DFT results

| Compound | Case | Theory | Remark | Initial-state oxygen 1s core-electron binding energy minus its mean value in the film without defects [eV] | Initial-state O 1s core-level shift (CLS) from the same atom's binding energy in the pristine structure [eV] |
|---|---|---|---|---|---|
| InGaZnO<sub>4</sub> (amorphous, low density, 5.24 g/cm³) | O atom (of a hydroxyl; neighbours Zn at 1.95 Å (which has 4 O), In at 2.19 Å (6 O); H at 0.963 Å; 0.96 Å from the defect) at interstitial H (charge -1; as a hydroxyl; nearest metals Zn at 2.5 Å, Ga at 2.7 Å, In at 2.9 Å, Ga at 3.3 Å and Ga at 3.6 Å) | r²SCAN | not checked against measurements; a learned potential made the glass; metals trap two of the electrons, and in HSE06 such forms are almost never as stable as charge +1; includes a lasting rearrangement of the glass; without the cell's charged background, about 0.2 eV higher per unit of positive charge; with the core hole its sign may differ | 0.11 | 0.13 |
| a-InGaZnO (In:Ga:Zn = 1:3:6) | O atom (bonded to 4 Zn; 2.87 Å from the defect) at an O vacancy holding one H (charge -1; as H on metal; the missing O was bonded to 1 In, 2 Ga and 1 Zn; nearest metals Ga at 1.7 Å, Ga at 1.7 Å, Zn at 1.9 Å, In at 2.6 Å and Ga at 3.2 Å) | r²SCAN | not checked against measurements; a learned potential made the glass; metals trap two of the electrons, and in HSE06 such forms are almost never as stable as charge +1; without the cell's charged background, about 0.2 eV higher per unit of positive charge; with the core hole its sign may differ | -0.05 | -0.02 |
| a-InGaZnO (In:Ga:Zn = 2:1:1) | O atom (bonded to 3 In and 1 Zn; 3.51 Å from the defect) at interstitial H (charge +1; as a hydroxyl; nearest metals In at 2.6 Å, In at 2.7 Å, In at 2.7 Å, Zn at 2.8 Å and Ga at 3.2 Å) | r²SCAN | not checked against measurements; a learned potential made the glass; without the cell's charged background, about 0.2 eV higher per unit of positive charge; with the core hole its sign may differ | 0.55 | 0.29 |
| a-InGaZnO (In:Ga:Zn = 3:1:2) | O atom (bonded to 2 In and 2 Zn; 3.58 Å from the defect) at an O vacancy holding two H (charge +2; as one H on metal and a hydroxyl; the missing O was bonded to 2 In, 1 Ga and 1 Zn; nearest metals In at 2.0 Å, In at 2.2 Å, Ga at 2.2 Å, Zn at 2.9 Å and Ga at 3.4 Å) | r²SCAN | not checked against measurements; a learned potential made the glass; without the cell's charged background, about 0.2 eV higher per unit of positive charge; with the core hole its sign may differ | 0.38 | 0.00 |
| amorphous Ga2O3 | O atom (bonded to 3 Ga; 3.09 Å from the defect) at an O vacancy holding one H (charge -1; as H on metal; the missing O was bonded to 3 Ga; nearest metals Ga at 1.1 Å, Ga at 1.6 Å, Ga at 2.5 Å, Ga at 3.1 Å and Ga at 3.4 Å) | r²SCAN | not checked against measurements; a learned potential made the glass; metals trap two of the electrons, and in HSE06 such forms are almost never as stable as charge +1; without the cell's charged background, about 0.2 eV higher per unit of positive charge; with the core hole its sign may differ | 0.39 | 0.26 |
| a-InGaZnO (In:Ga:Zn = 5:1:3) | O atom (bonded to 3 In; 2.94 Å from the defect) at an O vacancy holding one H (charge -1; as H on metal; the missing O was bonded to 2 In, 1 Ga and 1 Zn; nearest metals In at 1.8 Å, In at 1.9 Å, In at 2.7 Å, In at 3.3 Å and Ga at 3.6 Å) | r²SCAN | not checked against measurements; a learned potential made the glass; it may ionize in a larger cell; metals trap two of the electrons, and in HSE06 such forms are almost never as stable as charge +1; without the cell's charged background, about 0.2 eV higher per unit of positive charge; with the core hole its sign may differ | -0.36 | 0.25 |
| a-InGaZnO (In:Ga:Zn = 1:3:2) | O atom (of a hydroxyl; neighbours Zn at 2.01 Å (which has 4 O), Ga at 2.03 Å (4 O); H at 0.984 Å; 0.98 Å from the defect) at interstitial H (charge -1; as a hydroxyl; nearest metals Zn at 2.6 Å, Ga at 2.6 Å, Ga at 2.7 Å, In at 3.3 Å and In at 3.3 Å) | r²SCAN | not checked against measurements; a learned potential made the glass; metals trap two of the electrons, and in HSE06 such forms are almost never as stable as charge +1; without the cell's charged background, about 0.2 eV higher per unit of positive charge; with the core hole its sign may differ | 0.59 | 0.64 |